DFT results

| Compound | Space group | System | Theory | Remark | Result |
|---|---|---|---|---|---|
| CuPt-ordered GaAlAs2 | - | temperature: 300, doping: 20 | r2SCAN | - | Fermi surface complexity factor at 300 K for an electron concentration of 10²⁰ cm⁻³ 3.8; n-type power factor anisotropy at 300 K (best-axis peak over worst-axis value at the same doping) 2.1; Nv*K* for holes (p = 10²⁰ cm⁻³, T = 300 K) 2.3; p-type PF_best/PF_worst at 300 K and the optimal doping for the best axis 1.1 |
| (010)-oriented SrTh2As3 surface | Immm, #71 | - | r2SCAN+rVV10 | - | surface energy σ 0.8 J/m² |
| B2 FeBe | - | no spin | r2SCAN | - | mass density 6.22 g/cc; crystal binding energy relative to isolated atoms 3.96 eV per atom; total DOS at the Fermi energy 1.577 per eV per atom |
| Ho3CuSnS7 | P6_3, #173 | - | HSE06 | 4f levels left out | computed E_gap 2.6 eV |
| Ti3Cu3O | Fd-3m, #227 | - | r2SCAN | - | shear modulus G 83 GPa; modulus of elasticity 215 GPa |
| (103)-oriented YSc2Mg2 surface | I4/mmm, #139 | - | PBEsol | - | surface energy σ 1.1 J/m² |
| FeBe8Ge3Si4P16 | I-4 | - | r2SCAN | the magnetic order is undecided | maximum magnetic moment on an individual atom 3.21 μ_B; saturation magnetization 0.09 T; unsigned degree of spin polarisation at EF 100 %; E(lowest non-FM order) − E(FM) 13 meV per magnetic atom |
| disodium metasilicate | Cmc2_1, #36 | - | HSEsol | - | computed E_gap 5.7 eV |
| Ba3SrMo4O16 | P1, #1 | - | derived from HSE06, and from the study of self-trapping (r2SCAN, with the carrier's self-interaction removed), with any spin-orbit correction | - | computed bandgap with any SOC correction, minus the depth of the hole polaron level 3.53 eV |
| CaPdSn2 | Cmcm | - | r2SCAN | - | bulk modulus B0 65 GPa |
| La2Ni3 | Cmce | (131) surface, no spin | r2SCAN | - | electron work function 2.7 eV |
| Ga4SnSb2S | I-42m, #121 | - | r2SCAN+rVV10 | - | volume per atom 27 Å3/atom |
| BiSb2Te3 | P-3m1 | (0001) surface | r2SCAN+rVV10 | - | electron work function 4.5 eV |
| rhombohedral dibismuth triselenide | R-3m, #166 | neutral Bi monovacancy, Bi-rich | r2SCAN+rVV10 | - | energy of formation 2.9 eV |
| ZnHfF6 | R-3 | - | r2SCAN | - | ε∞ (r2SCAN) 2.30 |
| CdBeSe2 | P-4m2 | - | HISS | - | computed bandgap energy Eg from HISS 2.94 eV; computed Eg^dir − Eg (HISS) 0.00 eV |